First-principles data

| Formula | Space group | Case | Functional | Result |
|---|---|---|---|---|
| intermetallic TiAuZn$_2$ | Fm-3m, #225 | - | PBEsol | electron-phonon resistivity at 300 K 52.2 μΩ cm |
| SrMg$_2$Ti$_2$O$_7$ (strontium magnesium titanium oxide) | Imm2, #44 | -2% [100] uniaxial strain | RS-DDH | calculated minimum direct band gap 5.222 eV |